First-principles data

formula & case & theory & remark & activation energy of non-dissociative desorption at 250 °C (Arrhenius) [eV] & lg(k$_{des}$/s⁻¹), molecular desorption, T = 150 °C & lg(k$_{des}$/s⁻¹), molecular desorption, T = 250 °C & lg(k$_{des}$/s⁻¹), molecular desorption, T = 350 °C \\
\hline
aminated (001) surface of monoclinic HfO$_{2}$ with bridging NH$_{2}$ and OH densities of 3.8 and 3.8 nm⁻², respectively & HfCl4 adsorbed on a full inhibitor layer of butanethiol (bound by BuSH + NH2* → C4H9S* + NH3; 3.8 per nm²), less one molecule per cell,, 1.06 nm² of surface per supercell & transition-state theory on optB88-vdW//r2SCAN+rVV10 & not checked against measurements; the slab has a lower form; with estimated vibrations & 2.01 & -6.1 & -1.5 & 1.6 \\